Relaxed structures from a DFT study of interstitial O near the interface of Al2O3 on Al0.25Ga0.75N(0001)

They can include metastable forms and reference structures, such as a clean host or a free molecule. Learned potentials proposed many of the starting structures, and made any amorphous part.

A periodic cell (Al142Ga112H8N150O159, charge -2), relaxed in HSE06:
571
Lattice="11.037 11.47 0 -11.92 11.47 0 -0.3357 -0.4538 23.5157" pbc="T T T"
N 3.056 12.343 0.015
N -0.52 4.802 0.139
N -3.622 5.483 0.098
N 0.797 10.088 0.061
N -8.399 12.395 0.071
N 5.147 14.634 0.059
N -6.317 14.672 0.095
N 2.097 15.448 0.108
N -0.951 16.267 0.056
N -4.058 16.981 0.07
N 0.376 1.706 0.235
N 2.533 4.03 0.158
N 4.72 6.307 0.221
N -4.553 8.58 0.205
N 6.949 8.597 0.17
N -7.53 9.333 0.235
N -0.082 13.146 0.196
N -3.188 13.872 0.162
N 8.307 13.861 0.167
N 4.278 17.743 0.222
N -1.829 19.329 0.248
N 0.388 21.619 0.167
N 1.738 7.093 0.299
N -1.438 7.84 0.346
N 3.957 9.328 0.253
N -2.372 10.913 0.333
N 9.156 10.917 0.304
N -5.381 11.641 0.335
N 6.111 11.626 0.312
N 1.307 18.557 0.264
Al 4.738 12.915 0.726
Ga 1.743 13.64 0.716
Ga -1.431 14.495 0.721
Ga -4.546 15.205 0.694
Ga 6.918 15.176 0.694
Ga -0.989 3.014 0.769
Ga 1.224 5.271 0.831
Ga -1.905 6 0.827
Ga -4.938 6.753 0.789
Al -5.816 9.833 0.847
Al 5.682 9.829 0.848
Ga 2.567 10.618 0.752
Ga -8.861 10.652 0.79
Ga -0.531 11.34 0.797
Al -6.722 12.953 0.759
Ga -9.717 13.673 0.751
Ga 3.878 15.922 0.762
Ga -7.585 15.95 0.785
Ga 0.786 16.723 0.761
Ga -2.31 17.485 0.751
Ga -5.363 18.242 0.772
Al 3.057 19.046 0.831
Ga -0.06 19.835 0.842
Al 3.492 7.581 0.856
Ga 0.353 8.358 0.86
Ga -2.817 9.089 0.91
Ga 8.708 9.08 0.855
Al -3.632 12.193 0.884
Al 7.864 12.172 0.865
Ga -0.952 22.845 0.855
N -0.961 2.977 2.723
N 4.32 4.502 2.747
N -4.956 6.795 2.749
N 6.529 6.806 2.732
N 3.399 7.567 2.744
N -5.817 9.893 2.746
N 5.665 9.89 2.738
N -8.909 10.68 2.75
N 2.549 10.667 2.719
N -0.533 11.373 2.747
N 7.807 12.146 2.749
N -6.737 12.875 2.701
N 4.73 12.858 2.673
N 1.712 13.635 2.697
N -9.761 13.652 2.729
N -1.399 14.447 2.69
N -4.51 15.207 2.699
N 6.957 15.19 2.698
N 3.873 15.954 2.728
N 0.804 16.775 2.733
N -2.294 17.496 2.728
N 2.962 19.034 2.728
N 1.238 5.313 2.782
N -1.868 6.016 2.783
N 0.391 8.312 2.803
N -2.756 9.091 2.829
N 8.739 9.09 2.785
N 10.95 11.387 2.785
N -3.675 12.157 2.767
N -0.04 19.785 2.788
Ga 3.871 9.373 3.343
Al -5.413 11.654 3.343
Al 6.065 11.652 3.328
Al 2.999 12.4 3.332
Ga -0.078 13.173 3.344
Ga -3.175 13.952 3.347
Ga -6.269 14.677 3.326
Ga 5.193 14.66 3.318
Ga 2.103 15.446 3.331
Ga -4.07 16.985 3.34
Ga 4.307 17.75 3.346
Ga 0.371 1.713 3.373
Ga 2.555 3.989 3.358
Ga -0.53 4.754 3.394
Ga -3.651 5.499 3.363
Ga 4.761 6.295 3.354
Al 1.682 7.054 3.385
Ga -1.413 7.81 3.39
Ga -4.531 8.579 3.406
Ga 6.967 8.584 3.386
Ga -7.603 9.365 3.351
Ga 0.806 10.122 3.397
Ga -2.316 10.893 3.394
Ga 9.165 10.884 3.389
Al -8.466 12.413 3.353
Ga 8.294 13.941 3.351
Ga -0.964 16.225 3.355
Al 1.245 18.514 3.358
Ga -1.841 19.278 3.366
Ga 0.379 21.591 3.395
N -5.397 11.648 5.247
N 6.078 11.652 5.231
N 0.313 1.731 5.327
N -2.699 2.477 5.312
N 2.545 3.987 5.31
N -3.672 5.543 5.319
N -6.689 6.312 5.309
N 4.797 6.323 5.313
N 1.664 7.043 5.283
N -1.446 7.841 5.342
N 6.991 8.568 5.341
N -7.636 9.386 5.304
N 3.839 9.394 5.296
N -10.65 10.13 5.343
N 0.822 10.131 5.345
N 9.17 10.839 5.341
N -8.512 12.375 5.269
N 2.959 12.37 5.252
N -0.131 13.194 5.307
N -3.134 13.948 5.312
N -6.272 14.691 5.287
N 5.197 14.684 5.28
N 2.098 15.446 5.288
N -0.992 16.179 5.322
N -4.103 17.021 5.299
N 1.225 18.505 5.261
N -1.884 19.31 5.319
N -0.553 4.713 5.352
N -4.494 8.562 5.362
N -2.308 10.841 5.35
Ga 2.1 2.201 5.949
Al -0.98 2.964 5.947
Ga -4.071 3.732 5.917
Ga 4.324 4.514 5.892
Ga -1.88 6.029 5.926
Al -4.956 6.805 5.912
Al 6.537 6.811 5.899
Ga -8.052 7.581 5.913
Ga 3.43 7.589 5.915
Ga 0.345 8.333 5.94
Al -2.749 9.088 5.933
Al 8.735 9.085 5.919
Ga -5.849 9.87 5.922
Ga 5.634 9.871 5.904
Al -8.923 10.634 5.924
Al 2.549 10.637 5.923
Ga -3.635 12.155 5.927
Ga 7.84 12.152 5.917
Ga -6.738 12.904 5.904
Ga 4.729 12.899 5.897
Ga 1.651 13.668 5.944
Al -1.414 14.433 5.941
Ga -4.499 15.211 5.91
Ga 3.87 15.976 5.891
Ga 0.779 16.724 5.94
Ga -2.31 17.496 5.911
Ga -0.092 19.797 5.923
Ga -0.089 -0.079 5.954
Ga 1.221 5.261 5.956
Ga -0.533 11.395 5.962
N 4.27 4.503 7.833
N -4.956 6.807 7.801
N 6.535 6.812 7.787
N -2.733 9.1 7.829
N 8.746 9.1 7.811
N -8.909 10.61 7.824
N 2.56 10.614 7.824
N 4.708 12.917 7.849
N 3.816 15.967 7.834
N -0.062 -0.043 7.91
N 2.058 2.237 7.922
N -0.991 2.915 7.854
N -4.053 3.701 7.87
N 1.247 5.233 7.931
N -1.869 6.016 7.866
N -8.051 7.624 7.865
N 3.429 7.629 7.867
N 0.343 8.319 7.889
N -5.9 9.879 7.871
N 5.58 9.881 7.852
N -0.504 11.423 7.92
N -3.642 12.179 7.89
N 7.833 12.182 7.873
N -6.759 12.918 7.856
N 1.609 13.705 7.924
N -1.422 14.379 7.853
N -4.482 15.175 7.863
N 0.805 16.699 7.912
N -2.301 17.478 7.851
N -0.097 19.787 7.869
Ga -6.734 6.298 8.423
Ga 4.762 6.308 8.409
Ga -4.525 8.618 8.442
Ga 6.956 8.623 8.432
Ga -6.291 14.71 8.435
Ga 5.171 14.707 8.442
Al 0.325 1.703 8.524
Al -2.739 2.453 8.456
Al 2.571 3.979 8.48
Ga -0.578 4.725 8.507
Ga -3.647 5.523 8.468
Ga 1.677 7.06 8.511
Ga -1.427 7.797 8.507
Al -7.629 9.374 8.479
Al 3.852 9.386 8.466
Ga -10.672 10.094 8.52
Ga 0.804 10.099 8.537
Ga -2.289 10.888 8.5
Ga 9.185 10.888 8.476
Ga -5.425 11.662 8.516
Ga 6.05 11.667 8.498
Ga -8.526 12.396 8.506
Ga 2.942 12.4 8.516
Al -0.117 13.164 8.549
Al -3.171 13.926 8.457
Al 2.116 15.45 8.495
Ga -1.009 16.192 8.512
Ga -4.077 16.998 8.463
Ga 1.232 18.522 8.503
Ga -1.866 19.262 8.489
N -2.714 2.474 10.338
N -6.725 6.275 10.343
N 4.77 6.289 10.325
N -3.146 13.945 10.338
N 2.649 3.991 10.39
N -3.678 5.533 10.415
N -4.552 8.694 10.374
N 6.925 8.706 10.364
N -7.639 9.405 10.38
N 3.844 9.423 10.36
N -2.275 10.879 10.445
N 9.198 10.888 10.414
N -6.321 14.742 10.367
N 5.144 14.74 10.377
N 2.188 15.466 10.408
N -4.114 17.008 10.408
N -1.874 19.227 10.423
N 0.295 1.712 10.463
N -0.612 4.709 10.476
N 1.689 7.033 10.483
N -1.426 7.761 10.452
N 0.84 10.044 10.499
N -10.637 10.053 10.476
N -5.472 11.67 10.486
N 6.006 11.683 10.458
N -8.561 12.371 10.472
N 2.904 12.371 10.484
N -0.148 13.148 10.498
N -1.043 16.167 10.476
N 1.243 18.506 10.458
Ga -4.092 3.713 10.919
Ga 1.227 5.205 10.896
Ga -4.52 15.19 10.915
Al -1.035 2.944 11.039
Al 4.386 4.572 10.975
Ga -4.99 6.859 10.956
Ga 6.506 6.872 10.965
Ga -8.008 7.582 11.004
Ga 3.495 7.605 10.969
Ga -2.745 9.103 11.001
Ga 8.741 9.107 10.977
Al -5.9 9.893 11.005
Al 5.583 9.916 10.989
Ga -3.641 12.164 11.048
Ga 7.831 12.158 11.047
Ga -6.81 12.993 11.038
Ga 4.662 12.984 11.035
Al 3.924 16.03 11.006
Ga 0.779 16.7 10.957
Ga 2.075 2.24 11.055
Ga 0.33 8.258 11.148
Al -8.94 10.61 11.104
Al 2.539 10.607 11.111
Ga -11.991 11.322 11.104
Ga 1.622 13.719 11.095
Al -1.464 14.406 11.058
Ga -0.115 19.722 11.126
Ga -1.955 6.014 11.177
Ga -0.512 11.284 11.185
Ga -2.378 17.476 11.175
H -3.57 12.203 12.585
H 7.878 12.17 12.586
O 1.139 4.983 12.723
O -4.901 7.33 12.716
O 6.623 7.36 12.723
O -6.177 9.84 12.744
O 5.31 9.928 12.726
O -4.609 14.807 12.739
O 6.873 14.817 12.744
O -7.169 16.257 12.73
O -7.658 7.406 12.81
O 3.888 7.487 12.763
O -2.436 8.937 12.819
O -7.214 13.535 12.84
O 4.283 16.192 12.767
O 0.667 16.58 12.771
O -2.843 20.437 12.792
O -1.098 2.988 12.863
O -8.884 10.835 12.897
O 2.559 10.779 12.906
O -11.74 10.874 12.903
O 4.265 13.46 12.856
O -1.532 14.435 12.873
O 1.847 2.422 12.976
O -2.501 6.103 13.007
O 0.213 7.858 13.041
O -0.268 10.691 12.981
O 1.41 13.961 13.001
O -2.91 17.542 12.989
O -0.248 19.398 12.987
Al -3.356 7.635 13.562
Al 5.227 14.817 13.64
Al -6.242 14.873 13.618
Al -3.722 19.103 13.566
Al 0.483 3.559 13.677
Al -6.202 8.216 13.712
Al 5.333 8.308 13.697
Al -3.18 14.266 13.717
Al 0.028 15.14 13.743
Al -2.749 2.848 13.758
Al 3.994 6.045 13.794
Al 0.822 6.366 13.788
Al -7.34 10.657 13.839
Al 4.136 10.752 13.841
Al -1.291 20.799 13.8
Al 3.509 17.427 13.864
Al -0.937 9.165 13.953
Al 2.837 13.635 14.003
Al -8.615 13.691 13.98
Al 0.345 17.934 13.987
Al -10.359 11.316 14.129
Al 1.102 11.123 14.194
O -0.387 5.353 14.593
O 2.402 6.189 14.634
O -3.294 12.707 14.615
O 8.246 12.748 14.622
O -0.834 16.626 14.62
O 6.943 8.578 14.745
Al -2.166 5.699 14.796
O -4.542 8.536 14.757
O -6.448 11.829 14.807
O 5.095 11.867 14.834
O -7.816 15.083 14.819
Al -2.616 17.102 14.812
O 2.014 17.401 14.769
O -6.352 6.735 14.894
O 5.092 6.798 14.907
O -7.318 9.233 14.883
O 4.223 9.315 14.859
O 3.725 14.947 14.87
O 0.262 21.276 14.95
O 0.385 0.898 15.021
O -1.896 7.585 14.987
O 9.483 10.201 15.038
O 2.641 12.137 14.993
O -8.896 12.255 15.003
O -3.002 15.362 15.026
O -2.498 18.985 14.983
O -2.458 3.951 15.056
O 0.705 9.615 15.127
O -2.058 10.155 15.106
O -0.059 12.218 15.055
O -5.325 14.344 15.091
O 6.272 14.357 15.072
Al -1.814 11.873 15.251
Al 9.71 11.922 15.27
O 0.861 3.387 15.409
Al -4.944 12.522 15.439
Al 6.608 12.536 15.439
O 0.428 14.748 15.462
O -3.959 5.84 15.551
O -4.464 17.272 15.569
O 0.155 18.683 15.56
Al 8.04 9.516 15.807
Al -3.527 9.527 15.852
Al -5.004 7.216 16.019
Al 6.508 7.242 16.003
Al -3.995 4.123 16.184
Al -4.471 15.563 16.181
Al -0.119 4.759 16.329
Al 0.34 20.206 16.288
Al 2.355 6.369 16.405
O -4.285 10.98 16.411
O 7.322 11.003 16.395
Al -7.478 12.217 16.352
Al 4.075 12.233 16.373
Al -0.607 16.107 16.416
Al 4.023 9.035 16.548
Al 1.608 17.814 16.503
Al 0.554 1.948 16.563
Al -7.547 8.996 16.593
Al 0.051 13.312 16.562
Al -7.591 15.357 16.568
Al 3.838 15.364 16.604
O 2.506 8.114 16.723
O -2.176 17.075 16.726
O -1.159 1.265 16.809
O -1.733 5.695 16.84
O 0.732 6.176 16.838
Al 0.954 9.085 16.783
O -1.683 12.641 16.793
Al -1.858 7.474 16.901
Al -2.335 18.877 16.892
O 1.96 19.609 16.95
O -3.52 8.152 16.983
O 7.943 8.178 16.984
O -5.836 12.775 17.028
O 5.732 12.78 17.047
O -8.126 13.772 17.12
O -6.22 7.923 17.229
O 5.29 7.945 17.217
O 3.379 13.732 17.178
O -6.022 15.868 17.239
O 5.47 15.854 17.22
O -1.204 20.3 17.184
O 3.26 5.145 17.287
O -0.708 8.771 17.323
O -7.614 10.653 17.269
O 3.966 10.658 17.307
O 2.795 16.624 17.312
O -0.218 3.426 17.548
O 0.274 17.179 17.535
O -0.75 14.729 17.557
O -2.994 3.695 17.668
O -3.473 15.114 17.662
Al -4.872 11.705 17.949
Al 6.758 11.73 17.923
Al -1.866 2.384 17.959
O 0.984 12.716 17.992
O -10.411 12.857 18.029
Al -2.37 13.77 17.963
O 1.541 9.78 18.366
Al -2.391 5.238 18.564
Al -2.858 16.638 18.555
O -3.518 12.506 18.66
O 8.065 12.559 18.666
O -2.241 18.391 18.73
Al -8.636 13.78 18.809
O -1.761 7.125 18.893
Al 5.073 7.595 18.94
O -9.521 10.012 18.916
Al 2.935 13.695 18.893
Al -1.518 20.756 18.868
Al -6.401 7.52 18.96
Al -1.265 9.15 19.017
Al -6.043 16.023 19.042
Al 5.486 15.973 19.038
O -5.716 10.654 19.084
O 5.953 10.66 19.078
Al 1.025 11.349 19.106
O 2.107 3.643 19.225
O 8.774 10.012 19.191
Al -7.695 10.492 19.205
Al 4.117 10.56 19.213
O -0.683 10.853 19.247
O -12.023 10.959 19.189
Al -10.34 11.513 19.235
O 1.701 14.981 19.237
Al 2.508 16.656 19.219
Al 0.29 3.374 19.333
Al 2.928 5.257 19.253
O 4.648 5.938 19.308
O 3.742 8.734 19.275
O -2.868 9.977 19.259
Al -0.163 14.7 19.312
O 4.27 17.312 19.324
Al -0.49 17.889 19.321
O 1.672 6.578 19.351
O -7.68 8.603 19.442
O -0.917 2.08 19.487
O -0.826 4.85 19.498
Al 1.938 8.374 19.533
O 2.971 11.967 19.469
O -1.424 13.44 19.497
O -1.312 16.158 19.523
O 1.412 18.004 19.533
O -3.926 5.089 19.59
Al -2.148 11.79 19.572
Al 9.452 11.863 19.556
O -8.512 12.178 19.587
O 4.438 14.599 19.562
O -7.147 14.709 19.552
O -4.413 16.548 19.583
O -0.299 19.72 19.576
Al 1.508 19.809 19.575
Al -0.188 6.574 19.715
Al -4.481 9.611 19.745
Al 7.194 9.561 19.68
O -4.977 7.972 19.83
O 6.512 7.999 19.797
O 0.109 8.417 19.99
O 1.148 11.106 21.016
O 0.558 3.543 21.232
O 3.03 5.096 21.196
O -7.6 10.542 21.215
O 4.013 10.521 21.196
O -10.397 11.338 21.193
O 0.114 14.89 21.203
O 2.67 16.407 21.192
O -2.689 11.965 21.306
O 8.905 11.987 21.289
O 6.299 13.428 21.271
O -5.226 13.484 21.254
O -1.033 17.722 21.333
O -9.561 8.637 21.411
O 2.056 8.588 21.352
O 3 13.628 21.422
Al 4.817 14.303 21.45
Al -6.695 14.361 21.441
O -2.528 3.751 21.498
Al -3.878 5.026 21.531
O -0.672 6.276 21.477
O 7.355 9.629 21.456
O -4.314 9.666 21.522
Al 2.753 11.818 21.535
O -8.478 13.765 21.542
O -2.997 15.221 21.482
O 5.385 16.113 21.474
O -6.129 16.17 21.461
Al -4.315 16.511 21.505
O -3.47 6.82 21.633
O 4.855 7.568 21.604
O -1.493 9.175 21.635
Al 0.461 9.506 21.621
Al -8.714 11.935 21.59
Al -1.307 15.933 21.574
O -3.838 18.308 21.581
O -1.724 20.689 21.571
Al -0.879 4.459 21.737
O -6.668 7.521 21.655
Al 6.68 7.977 21.736
Al 1.805 14.971 21.724
Al 2.245 3.607 21.788
Al -4.878 7.965 21.762
Al -7.861 8.901 21.843
Al -3.6 13.505 21.773
Al 7.923 13.485 21.785
Al 0.094 21.18 21.79
Al 4.475 5.833 21.867
Al 3.685 8.915 21.897
Al 4.042 17.241 21.859
Al -2.167 18.899 21.902
Al -1.866 7.444 22.034
Al -2.783 10.365 22.026
Al 8.849 10.37 21.995
H 0.054 1.21 22.732
H -0.419 12.678 22.692
H 1.374 6.656 22.795
H -5.701 11.175 22.826
H 5.798 11.167 22.803
H 0.917 18.139 22.759
